DFT results

formula  symmetry  system  theory  remark  result
InLi2Cl3  Immm  -  optB86b-vdW  -  lowest optical-branch frequency at the BZ center (negative for an imaginary mode) 33.55 1/cm
Al2Ga3P3As2  Imm2  -  GFN1-xTB (tight binding)  without LO-TO splitting  highest optical phonon frequency at Γ 395 1/cm
GaAlBP3  P3m1  -  MS1  -  formation enthalpy -0.3 eV per atom
CdZnMg2Te4  Pm  +1.2% biaxial strain in the (001) plane  AM05  -  strain energy 1.696 meV per atom; mean biaxial stress (tension positive) 0.671 GPa